{"compound": "AgCNTe", "space_group": "#58", "method": "HSE", "strong-absorption onset (α = 10 μm⁻¹) [eV]": 3.244, "R at 589 nm [%]": 11.89, "real refractive index (589 nm)": 2.052, "extinction coefficient κ (λ = 589 nm)": 0.000, "real refractive index (193 nm)": 1.651, "extinction coefficient κ (λ = 193 nm)": 1.192}
{"compound": "CuAu-type copper indium disulfide", "system": "+1.6% biaxial strain in the (001) plane", "method": "r²SCAN", "strong-absorption onset (α = 10 μm⁻¹) [eV]": 1.850, "R at 589 nm [%]": 25.09, "real refractive index (589 nm)": 2.795, "extinction coefficient κ (λ = 589 nm)": 0.724, "real refractive index (193 nm)": 2.032, "extinction coefficient κ (λ = 193 nm)": 1.909, "expt.": "unstrained CuInS2 (chalcopyrite, I-42d): refractive index 2.6"}